1. ZrPdGe (space group Pnma): DFT-r2SCAN ΔE_f -1.0 eV atom⁻¹
2. WMo7 (space group R-3m): DFT-r2SCAN ΔE_f 0.0 eV atom⁻¹
3. Cs2RbYBr6 (space group Fm-3m): DFT-r2SCAN ΔE_f -2.1 eV atom⁻¹
4. V₃B₄ (space group Immm): DFT-r2SCAN ΔE_f -0.9 eV atom⁻¹; vs experiment: formation enthalpy -486.6 kJ/mol (298 K)
5. LaSc24In7S48 (space group R3): r2SCANh ΔE_f -1.9 eV atom⁻¹
6. PbLi₂GeS₄ (space group I4̄2m): r2SCAN+rVV10 ΔE_f -1.0 eV atom⁻¹
7. RuLaSiN (space group P4/nmm): DFT-r2SCAN ΔE_f -0.8 eV atom⁻¹
8. GeSiTe₃ (space group P1̄): r2SCAN+D4 ΔE_f 0.0 eV atom⁻¹